Simulation summary

| compound | symmetry | system | functional | remark | result |
|---|---|---|---|---|---|
| a-SiO2 with 4.1 F/nm² | - | reaction MoCl5 → MoCl4* + Cl*, 1.45 nm² periodic slab model | r2SCAN+rVV10 | not checked against measurements; one patch of a glass that a learned potential made; the slab has a lower form | final-state energy with products adsorbed, relative to reactants at infinite separation -0.94 eV |
| amorphous InGaZnO4 (cooled at 3 K/ps) | - | Ga atom (bonded to 5 O; 3.91 Å from the defect) at an O vacancy holding one H (charge +1; as H on metal; the missing O was bonded to 1 In, 1 Ga and 2 Zn; nearest metals Ga at 1.9 Å, Zn at 2.1 Å, Zn at 2.5 Å, In at 2.6 Å and Ga at 3.5 Å) | DFT (r2SCAN) | such values missed their lab check; a learned potential made the glass | ⁷¹Ga QCC (C_Q) 18.6 MHz; asymmetry parameter η of the electric field gradient tensor 0.33 |
| a-Si3N4 with 4.3 NH2/nm² and 4.3 NH/nm² | - | reaction [C2H3O2]* + Ru(tmm)(CO)3 → [C2H3O2]Ru(tmm)(CO)2* + CO (Ru(tmm)(CO)3 = tricarbonyl(trimethylenemethane)ruthenium) at a full inhibitor layer of acetic acid (bound by AcOH + NH2* → C2H3O2* + NH3; 4.3 per nm²), 1.16 nm² supercell, gas pressure 10 Pa | transition-state theory on optB88-vdW//r2SCAN+rVV10 | not checked against measurements; an unconfirmed saddle; its edge-sharing tetrahedra may be unusually reactive; one patch of a glass that a learned potential made; the slab has a lower form; with estimated vibrations | Arrhenius activation energy of the reaction from the adsorbed state at 250 °C 1.85 eV; log k (base 10, k in s⁻¹) for the surface reaction from the adsorbed state at 250 °C -4.4; log10 of the rate constant of the reverse reaction in s⁻¹ at 250 °C 8.4; log10 of the reaction probability at 250 °C -15.1 |
| gas-phase dissociative electron attachment e⁻ + MoCl(PMe3) → Mo(PMe3)⁻ + Cl | - | - | CCSD(T)//ωB97X-D3(BJ) | not checked against measurements | 0 K thermochemical threshold energy 4.73 eV |
| aqueous reaction Si(OH)2(OSiH3)(C(CH3)3) + HF → SiF(OH)2(C(CH3)3) + SiH3(OH) | - | un-ionized molecules at 1 M in pure water, without explicit solvation | PBE0-D3(BJ)/SMD//B3LYP-D4 | checked against only a few measurements; the continuum hydrates HF too weakly | Gibbs free energy of reaction at 25 °C -32.2 kJ/mol |
| bare MgO(100) | - | Si atom (in C3H9Si; bonded to 3 C, and to O of the surface) of reacted SiMe3Cl (split into C3H9Si (on O) and Cl (on Mg)), coverage 0.71 per nm² | HSE06 ΔSCF on r2SCAN+rVV10 geometries | its lab check passed, but had no case like this; other products may be lower | binding energy E_b of the silicon 2p3/2 level with respect to the vacuum level of the surface without adsorbates (calibrated to one measured line) 105.52 eV |
| diamond cubic Si | Fd-3m | Mg on Si's site, net spin 3 μB at charge +1 and 2 μB at charge 0 | DD-r2SCAN | the spin is unsure; such values missed their lab check | relaxation energy in charge state +1, from the equilibrium geometry of charge state 0 0.12 eV; mean number of phonons emitted (Huang–Rhys factor) on relaxing in charge state +1 from the charge 0 geometry 4.8; ħω_eff, charge state q = +1, along the +1/0 configuration coordinate 25 meV; relaxation energy in charge state 0, from the equilibrium geometry of charge state +1 0.13 eV; mean number of phonons emitted (Huang–Rhys factor) on relaxing in charge state 0 from the charge +1 geometry 4.8; ħω_eff, charge state q = 0, along the +1/0 configuration coordinate 27 meV |
| gas-phase reaction SbH2Et → SbH3 + C2H4 | - | - | ωB97M-V//PBE0-D3(BJ) | not checked against measurements | heat of reaction at 298 K (ΔH, negative if exothermic) 100.8 kJ/mol; free energy change ΔG for the reaction at 298 K, 1 bar 60 kJ/mol; free energy change ΔG for the reaction at 500 K, 1 bar 32 kJ/mol; free energy change ΔG for the reaction at 700 K, 1 bar 5 kJ/mol |